Formula	Functional	Electron barrier from the first layer into the second [eV]	Hole barrier from the first layer into the second [eV]	Calculated first layer's gap [eV]	Calculated second layer's gap [eV]
Si0.28125Ge0.59375Sn0.125/Ge on Ge(001)	HSE06 with spin–orbit coupling	-0.019	-0.028	0.763	0.716
InAs0.75Sb0.25/AlAs0.1875Sb0.8125 on GaSb(001)	HSE06 with spin–orbit coupling	1.213	0.169	0.059	1.441